First-principles data

Q: What does DFT (r2SCAN) give for NaPd3GeP (Imm2)?
A: The formation energy per atom is -0.54 eV/atom.

Task: estimate the DFT (r2SCAN) result for BaIr6P2 (P4/mmm).
Answer: V/N 17.3 Å³ per atom

Q: What does DFT (r2SCAN) give for Mn3CoP4 (Pm)?
A: The crystal density is 5.97 g cm⁻³, the signed distance to the hull of all other phases (positive above) is 24 meV atom⁻¹, the crystal binding energy relative to isolated atoms is 4.04 eV/atom and the Fermi-level density of states is 0.23 per eV per atom.

Task: estimate the r2SCAN+rVV10 result for RbTc2O3F3 (Fdd2).
Answer: max. AM spin splitting 0.07 eV, average altermagnetic spin splitting 0.017 eV and altermagnetic (AM) stabilisation energy ΔE = min(E_non-AM) − min(E_AM) 281.6 meV per magnetic atom

Task: estimate the DFT (r2SCAN) result for BaPdS2 (Cmcm).
Answer: K_0 45 GPa

Task: estimate the hybrid DFT (HSE06) result for magnesium alanate (MgAl2H8) (P2).
Answer: computed band gap 4.76 eV

Q: What does DFT (r2SCAN) give for MnFeO3 (C2/m)?
A: The total magnetic moment per atom is 0.00 Bohr magnetons per atom.

Task: estimate the DFT (r2SCAN) result for PbTa2O6 (P4/mmm).
Answer: formation energy per atom -2.71 eV/atom

Task: estimate the hybrid DFT (HSE06) result for NaSiO2(OH) (P21).
Answer: computed direct gap E_g^dir 6.47 eV

Q: What does DFT-PBE give for NaSnP (P63mc)?
A: The crystal density is 3.65 g cm⁻³ and the crystal binding energy relative to isolated atoms is 2.90 eV/atom.

Task: estimate the DFT (r2SCAN) result for ZrNiSi (Pnma).
Answer: computed band gap 0.00 eV

Task: estimate the DFT-PBE result for Sr2Bi3 (Pnna).
Answer: total magnetic moment per atom 0.00 Bohr magnetons per atom

Q: What does DFT (r2SCAN) give for LiAlGeO4 (Imma)?
A: The modulus of rigidity (G) is 116.3 GPa and the Young's modulus E is 290 GPa.

Q: What does DFT (r2SCAN) give for ScMnCo2Ge2 (Pmn21)?
A: The E_AFM − E_FM at the same geometry is -22.7 meV per magnetic atom, the Δ(E_↑↓ − E_↑↑) per 1% increase in cell volume is -4.35 meV per magnetic atom, the relative volume excess of the ferromagnetic state over the antiparallel spin state is -2.00 % and the local moment size ratio m_FM/m_AFM is 0.82.

Task: estimate the PBE0 result for Lu4B2O9 (P21/c).
Answer: V/N 11.4 Å³ per atom

Task: estimate the r2SCAN+rVV10 result for Cs2CdFe(CN)6 (Fm-3m).
Answer: formation energy per atom -0.20 eV/atom